First-principles data

When the reaction [C4H9S]* + Hf(NMe2)4 → NMe2* + [C4H9S]Hf(NMe2)3 (Hf(NMe2)4 = tetrakis(dimethylamido)hafnium) at a full inhibitor layer of butanethiol (bound by BuSH → C4H9S* + H*; 3.6 per nm²), less one molecule per cell, on clean (111) face of CoSi2 exposing a Si-Co-Si triple layer (slab cell with a surface area of 1.10 nm²) is calculated with r²SCAN+rVV10, the reacting Hf-S distance at the transition state is 2.71 Å, the reacting Hf-N distance at the transition state is 3.62 Å and the reacting N-Co distance at the transition state is 2.48 Å.